Simulation summary

crystal & symmetry & case & method & result \\
\hline
KHgC2N2I & Cmcm & - & r²SCAN & unit-cell parameter a 4.443 angstrom; b lattice parameter 16.21 angstrom; c-axis lattice parameter 9.688 angstrom \\
Cd5HgSe5Te & Cm & In substituting for Cd (site 5 of 5), 1 in 15 & r²SCAN & unit-cell parameter a 16.26 angstrom; b lattice parameter 4.416 angstrom; c-axis lattice parameter 10.50 angstrom; mean dopant-site bond length (CN = 4) 2.658 angstrom; volume change per atom 1.017 % \\
Cu3Au-type MnPt3 & - & Mg-on-Pt substitution, 1 of 24 replaced & GGA-PBEsol & unit-cell parameter a 3.875 angstrom; mean dopant-site bond length (CN = 12) 2.739 angstrom; volume change per atom 0.167 % \\
ZrNbCN & Pmm2 & - & r²SCAN & unit-cell parameter a 3.213 angstrom; b lattice parameter 4.542 angstrom; c-axis lattice parameter 6.431 angstrom \\
GaAlN2 & R3m & - & r²SCAN & unit-cell parameter a 3.135 angstrom; c-axis lattice parameter 30.73 angstrom \\
SrOsO3 & C2/m & - & r²SCAN & unit-cell parameter a 12.92 angstrom; b lattice parameter 5.749 angstrom; c-axis lattice parameter 4.234 angstrom; crystal density 7.073 g/cm³; average nearest-neighbor distance ⟨dNN⟩ 2.033 angstrom; β (conventional cell) 103.3 degrees \\
MgIr4Zn2Ga & P4/mmm & Pb-on-Ga substitution, 1 of 4 replaced & r²SCAN & unit-cell parameter a 4.310 angstrom; c-axis lattice parameter 6.089 angstrom; mean dopant-site bond length (CN = 8) 2.697 angstrom; volume change per atom 2.196 % \\
Bi2Sb3GaTe9 & Cm & - & r²SCAN+D3(BJ) & unit-cell parameter a 20.82 angstrom; b lattice parameter 4.254 angstrom; c-axis lattice parameter 14.24 angstrom; crystal density 6.757 g/cm³; average nearest-neighbor distance ⟨dNN⟩ 2.951 angstrom; β (conventional cell) 128.8 degrees \\
Ta3Al2C & P4132 & Mo substituting for Ta, 1 in 12 & r²SCAN & unit-cell parameter a 7.041 angstrom; mean dopant-site bond length (CN = 2) 2.184 angstrom; volume change per atom -0.745 % \\
orthorhombic InS & Pnnm & W-on-In substitution, 1 of 16 replaced & GGA-PBEsol & unit-cell parameter a 3.933 angstrom; b lattice parameter 11.33 angstrom; c-axis lattice parameter 3.928 angstrom; mean dopant-site bond length (CN = 4) 2.413 angstrom; volume change per atom -5.116 % \\
La2AuGa7 & P-4m2 & - & r²SCAN & unit-cell parameter a 4.405 angstrom; c-axis lattice parameter 10.49 angstrom \\
Sc10Ga3As3 & P-62m & Zn substituting for Ga, 1 in 6 & r²SCAN & unit-cell parameter a 7.929 angstrom; c-axis lattice parameter 5.915 angstrom; mean dopant-site bond length (CN = 11) 2.986 angstrom; volume change per atom 0.060 % \\